{"compound": "C2H10N2Te5", "space_group": "P21212", "method": "rVV10", "V/N [Å3/atom]": 15}
{"compound": "ordered Zr0.5Ti0.5Se2", "space_group": "No. 10", "method": "r²SCAN+D3(BJ)", "distance from selenium to the closest atom in its first coordination shell [Å]": 2.573, "distance from selenium to the furthest atom in its first coordination sphere [Å]": 2.668}
{"compound": "Cs3Tl2GaO6", "space_group": "No. 12", "system": "-0.75% biaxial strain in the (010) plane", "method": "HSE06", "calculated E_gap [eV]": 2.4}
{"compound": "Co2GaGe", "space_group": "Fm-3m", "system": "+2.25% uniaxial strain along [111]", "method": "LDA", "magnetic moment [μ_B/atom]": 0.2}